At the TM level, the (110) surface of Y4AuAl3 in P4/mmm (5.0 Å film) (remark: doubtful: it includes the strain energy of another functional's geometry) shows a surface energy of 1.31 J m⁻².

According to PBEsol, neutral V<sub>Ra</sub> in Li<sub>2</sub>RaGeSe<sub>4</sub> in No. 121 (32 atoms per supercell, pure elements as reference) (remark: doubtful) has a formation energy E<sub>f</sub> of 6.74 eV.